At the ωB97M-V//PBE0-D3(BJ) level, the gas-phase reaction CHCl3 → CHCl2 + Cl shows an enthalpy of bond dissociation at 298 K of 311.2 kJ mol⁻¹, a Gibbs free energy change of the reaction at 298 K and 1 bar of 268 kJ mol⁻¹, a Gibbs free energy change of the reaction at 500 K and 1 bar of 238 kJ mol⁻¹ and a Gibbs free energy change of the reaction at 700 K and 1 bar of 208 kJ mol⁻¹. According to r²SCAN+rVV10, the reaction Cl* + H* → HCl(g) (recombinative desorption) at neighbouring atoms of two dimers in one row (Si-Cl and Si-H) on otherwise clean Si0.25Ge0.75(001)-(2×1) coherently strained to Si (−3.0% strain) (periodic surface cell, 2.36 nm²) (remark: one random arrangement of the alloy; the saddle may be that of another motion) has a d(Cl–H) at the TS (bond formed) of 1.29 Å, a TS bond length of the Si–H bond that is cleaved of 3.60 Å, a TS bond length of the Si–Cl bond that is cleaved of 2.74 Å and a lower bound on the imaginary vibrational wavenumber of the transition state of 232 cm^-1. At the r²SCAN+rVV10//rev-vdW-DF2 level, the reaction Co(CH2CHCH2)(CO)* → Co(CO)* + CH2CHCH2* on Co(0001) (remark: this method puts whole depositions too far uphill) shows a reaction energy for separately adsorbed reactants and products of -0.10 eV. According to r²SCAN-D4//ωB97X-D3(BJ), the gas-phase dissociative electron attachment e⁻ + HfCl(OEt) → HfCl⁻ + OEt (remark: not checked against measurements; the spin-orbit correction may lower a closed shell slightly too much; a structure keeps a stray imaginary mode) has a thermochemical onset at 0 K of 4.67 eV. At the rev-vdW-DF2//r²SCAN+rVV10 level, SbI3 adsorbed on silanol-terminated α-cristobalite SiO2(101), 4.9 single (non-geminal) silanols per nm² (intact molecule, surface coverage 0.61 nm^-2) (remark: the same calculation in r2SCAN+rVV10 missed its lab check) shows an energy of adsorption, negative when adsorption is favorable of -0.67 eV. At the ωB97M-V//ωB97X-D3(BJ) level, the gas-phase dissociation RuH3⁺ (rearranged) → RuH2⁺ (rearranged) + H (remark: not checked against measurements) shows a reaction energy for dissociation at 0 K of 2.16 eV. At the rev-vdW-DF2 level, atomic chlorine on the bare TiC(100) surface (θ = 0.82 nm⁻²) (remark: the same calculation in r2SCAN+rVV10 missed its lab check) shows an energy of adsorption, negative when adsorption is favorable of -2.70 eV and an adsorption energy relative to ½ Cl2 of -1.28 eV. According to scalar-relativistic CCSD(T), an isolated pair of neutral Be and Bi atoms (lowest electronic state found, classical scattering by the repulsive part of the potential, by centre-of-mass energy) (remark: not checked against measurements) has a cross section for momentum transfer at an energy of 100 eV of 2.82 Å², a cross section for momentum transfer at an energy of 300 eV of 1.56 Å² and a cross section for momentum transfer at an energy of 1000 eV of 0.715 Å². According to PBEsol on r²SCAN geometries, lanthanum substituting for silicon in Si2Ti (Fddd) (remark: not checked against measurements; may not be converged with the cell's size) has an E_sol(La), μ_La = E_bulk(La), μ_Si = E_bulk(Si) of 3.22 eV. According to harmonic transition-state theory on r²SCAN+rVV10//rev-vdW-DF2, the reaction PtF* + H* → Pt* + HF* on Si-terminated PtSi(011) (axes b < a < c) (remark: the same calculation in rev-vdW-DF2 missed its lab check on barriers) has a log₁₀(k1/s⁻¹), forward step, per site with θ = 1 for each adsorbed reactant, T = 200 °C of -3.6, a log₁₀(k1/s⁻¹), forward step, per site with θ = 1 for each adsorbed reactant, T = 300 °C of -0.8, a log₁₀(k1/s⁻¹), forward step, per site with θ = 1 for each adsorbed reactant, T = 400 °C of 1.1 and a log10 of the site-normalized backward rate constant in s⁻¹ at unit coverages, 300 °C of 6.0. According to harmonic transition-state theory on optB88-vdW//rev-vdW-DF2, the reaction MoO2(CH3C(O)CHC(CH2)O)(acac)* → MoO2(acac)* + CH3C(O)CHC(CH2)O* on Mo(111) (acac: acetylacetonate) (remark: the same calculation in rev-vdW-DF2 missed its lab check on barriers) has a base-10 logarithm of the forward reaction rate constant in s⁻¹ at 200 °C of 7.9, a base-10 logarithm of the forward reaction rate constant in s⁻¹ at 300 °C of 8.9, a base-10 logarithm of the forward reaction rate constant in s⁻¹ at 400 °C of 9.6 and a log10 of the site-normalized backward rate constant in s⁻¹ at unit coverages, 300 °C of 5.4. According to PBEsol + Landauer transport, Ni substituting for Si at the (110) twin boundary in MnP-type NiSi (2.94 solute atoms per nm²) (remark: the same calculation in r2SCAN missed its lab check on pure metals' clean boundaries; may not be converged) has an excess specific resistance relative to the clean boundary of 0.37 fΩ m², an area-specific resistance of 1.51 fΩ m², a ⟨R⟩, average electron reflection probability of 48.3 % and an area-normalised Landauer conductance, G/A of 0.3188 ×10¹⁵ S/m². At the r²SCAN+rVV10 level, MoCl5 adsorbed on hydroxylated α-Al2O3(0001), with 15.3 bridging OH per nm² (coverage 0.73 per nm², intact) (remark: at best metastable, as a reacted form is lower in r2SCAN+rVV10; a bond of the surface opens) shows a deformation energy of the surface of 2.17 eV, an adsorbate strain energy (distortion/interaction analysis) of 1.14 eV, an interaction energy of the strained adsorbate and surface in the distortion/interaction analysis of -4.39 eV, a nonlocal dispersion contribution to the adsorption energy of -0.50 eV, a ΔZPE of adsorption of 0.02 eV and a highest harmonic vibrational frequency of the adsorbate of 493 cm^-1. According to ωB97M-V//ωB97X-D3(BJ), the gas-phase release of a singly charged chlorine cation from SnCl3(OH)⁺ to form SnCl2(OH) (remark: not checked against measurements) has a reaction energy for dissociation at 0 K of 5.51 eV. At the PBE0-D3(BJ)//ωB97X-D3(BJ) level, the gas-phase dissociative ionization e⁻ + MgMe(OH) → MgMe⁺ + OH + 2 e⁻ (remark: not checked against measurements) shows a thermochemical onset at 0 K of 11.18 eV. At the r2SCAN level, an In atom (bonded to 5 O at 2.04 to 2.32 Å) in amorphous indium gallium oxide with an atomic In:Ga ratio of 1:1 (defect-free, melt-quenched sample 2) (remark: such values missed their lab check, which had only other elements; a learned potential made the glass; the sign means little, as η is near 1) shows an indium-115 quadrupolar coupling C_Q of -261 MHz and an asymmetry parameter η of the electric field gradient tensor of 0.91. According to r2SCAN, Sn on Ti's site in Pb2ZrTiO6 (R3m) has a distance between Sn and its nearest neighbor O in the +1 charge state of 2.03 Å, a displacement of Sn from the lattice site in charge state +1 of 0.10 Å, a distance between Sn and its nearest neighbor O in the 0 charge state of 2.02 Å and a displacement of Sn from the lattice site in charge state 0 of 0.08 Å. At the DD-r²SCAN level, Si on Al's site next to Si on Al's site in wurtzite AlN (P63mc) (in its lowest form at each charge) (remark: the pair may not be bound; not checked against measurements) shows a lowest principal value of the force dipole tensor at defect charge q = +2, Fermi level at the top of the valence band (positive when it dilates the crystal) of -16.1 eV, an intermediate principal value of the elastic dipole tensor (positive = expansive) for charge state +2, Fermi level at the VBM of -15.9 eV and a largest principal value of the elastic dipole tensor in charge state +2 with the Fermi level at the VBM (positive for lattice expansion) of 3.8 eV. According to rev-vdW-DF2, an adatom of Se on the Se face on free-standing monolayer MoSSe (Janus 2H) (remark: not checked against measurements) has an E_f(q = 0), referenced to bulk Se of 1.34 eV. According to HSE06 on r²SCAN geometries, a Zn atom (neighbours O at 1.95, 1.99 and 2.05 Å; nearest metal Ga at 2.67 Å; 1.63 Å from the defect) with the most spin in its sphere at an O vacancy (charge +1; the missing O was bonded to 1 Ga and 2 Zn; nearest metals Ga at 1.6 Å, Zn at 1.6 Å, Zn at 2.5 Å, Ga at 3.3 Å and Ga at 3.3 Å) in amorphous gallium zinc oxide with an atomic Ga:Zn ratio of 1:1 (remark: not checked against measurements; a learned potential made the glass; the isotropic part lacks core polarization; this form is never the stable one in HSE06) has an isotropic HFCC of ⁶⁷Zn of 381 MHz, a smallest-magnitude principal component of the zinc-67 hyperfine interaction of 369 MHz, a ⁶⁷Zn hyperfine principal value (intermediate in magnitude) of 370 MHz and a largest-magnitude principal component of the zinc-67 hyperfine interaction of 405 MHz. According to detailed balance with unit sticking on r²SCAN+rVV10//rev-vdW-DF2, CH3CCH adsorbed on Ru(10-11) (remark: the same calculation in rev-vdW-DF2 missed its lab check on binding energies) has a common logarithm of the desorption rate coefficient k_des in s⁻¹ at 200 °C of -21.0, a common logarithm of the desorption rate coefficient k_des in s⁻¹ at 300 °C of -14.3 and a common logarithm of the desorption rate coefficient k_des in s⁻¹ at 400 °C of -9.7. According to PBEsol on r²SCAN geometries, the recoil ejection of Cl from the surface of initially clean asymmetric-dimer Si(100)-p(2×2) with Cl added to a coverage of 3.4 × 10¹⁴ atoms/cm² (topmost Cl, bonded to 1 surface Si atom, initial velocity along the outward normal, 1.18 nm² supercell, T = 0 K) (remark: the same calculation in r2SCAN missed its lab check on differences between elements' cohesive energies) has an energy to remove a neutral Cl atom to infinity without relaxation of 4.33 eV. At the DD-RSH-CAM level, Rh on Mo's site in 2H-MoS2 (P63/mmc) shows a distance between Rh and its nearest neighbor S in the +1 charge state of 2.32 Å, a displacement of Rh from the lattice site in charge state +1 of 0.27 Å, a distance between Rh and its nearest neighbor S in the 0 charge state of 2.26 Å, a displacement of Rh from the lattice site in charge state 0 of 0.48 Å, a distance between Rh and its nearest neighbor S in the -1 charge state of 2.27 Å and a displacement of Rh from the lattice site in charge state -1 of 0.55 Å. At the rev-vdW-DF2//r²SCAN+rVV10 level, the reaction Ru(tmm)(CO)3 → C7H5O3Ru* + H* (by C-H scission; Ru(tmm)(CO)3 = tricarbonyl(trimethylenemethane)ruthenium) on a-WO3 with 4.1 OH/nm² (W native oxide model) (simulation cell cross-section 1.46 nm²) (remark: r2SCAN+rVV10 missed its lab check on barriers; one patch of a glass that a learned potential made) shows an ETS − EIS, with the adsorbed state as initial state (IS) of 1.93 eV and a transition-state energy relative to the separated reactants of 1.34 eV. At the r2SCAN level, an intrinsic (111) stacking fault in compositionally disordered zinc-blende In0.25Al0.75P (no segregation) (remark: this method missed its lab check) shows an areal fault energy of 20.5 mJ/m². According to PBEsol, Mg/O co-substituted B1-AlN (Mg on 4.17% of cation sites, O on 4.17% of anion sites) (stress-free, Al46Mg2N46O2 SQS supercell, one configuration) (remark: the same calculation in r2SCAN+rVV10 missed its lab check) has a relative energy with respect to the wurtzite phase of 188.1 meV per formula unit. At the r²SCAN+rVV10 level, a Pca2_1 ZrO2 (111) slab in vacuum (5 cation layers) (P ∥ c, 3 H2O(ads) per face and 1 H⁺ transferred (+ face → − face) per 46 Å² cell) (remark: not checked against measurements) shows an E_surf (mean of both faces, relative to the crystal and free H2O at 0 K) of 0.02 J m⁻², a formation energy relative to monoclinic P21/c bulk and gas-phase H2O at 0 K of 41.2 meV per cation, a bulk energy difference ΔE, parent phase minus monoclinic (P21/c) phase of 34.8 meV per cation and a reaction energy per cell of the bare film taking up H2O (negative when exothermic) of -8.947 eV. At the r2SCAN level, an O atom (bonded to 1 In and 3 Zn; to 1 In and 4 Zn without the defect; 3.40 Å from the defect) at interstitial H (charge +1; as a hydroxyl; nearest metals Zn at 2.3 Å, Zn at 2.3 Å, Zn at 2.5 Å, Zn at 2.5 Å and In at 2.6 Å) in amorphous indium zinc oxide with an atomic In:Zn ratio of 1:3 (remark: such values missed their lab check; a learned potential made the glass) shows a C_Q (e²qQ/h) of ¹⁷O of -2.28 MHz and an asymmetry parameter η of the electric field gradient tensor of 0.86. At the r²SCAN+rVV10 level, the etch step (*N)2SiF2 + HF(g) → (*N)SiF3 + *NH (HF breaking the Si-N back bond; once the site has reacted with 1 HF; the site also has a dative bond to *NH2) on β-Si3N4(0001) slab covered with 6.0 F/nm² and 6.0 NH/nm² (supercell cross-section 1.50 nm²) (remark: this method missed its lab check on barriers; a lower adsorbed state, with the proton already passed, may exist) shows an E(TS) − E(adsorbed reactants) of 0.96 eV. At the r2SCAN level, an extra H atom in amorphous MoN (in one cell, at the most stable site, with nearby atoms N 1.03, N 2.16, Mo 2.34 Å away, without zero-point energy) (remark: not checked against measurements; a learned potential made the glass) shows an energy change per atom on dissolving from H2 gas into the most stable site of -0.36 eV. At the B2GP-PLYP-D3(BJ)//ωB97X-D3(BJ) level, gaseous RuF(CO)2 (name: dicarbonylfluororuthenium) (remark: not checked against measurements; a ground state's spin is unsure) shows an adiabatic ionisation energy of 9.38 eV. At the PBEsol on r²SCAN+rVV10 geometries level, Hf_Al at the 180° (10-10) domain wall in wurtzite AlN (inversion domain boundary of zigzag IDB* type, charge state +1, wall area per defect 93 Å², wall advancing as a flat plane) (remark: not checked against measurements; uncorrected for its images' field, which can attract the wall) shows an energy barrier for the domain wall to step through the defect in the easier direction of 2.614 eV, an Eb (wall step through the defect, harder direction) of 2.644 eV, an Ea for domain-wall motion past the defect (overall, easy direction) of 2.930 eV and a maximum cumulative energy rise as the domain wall passes the defect, harder direction of 2.956 eV.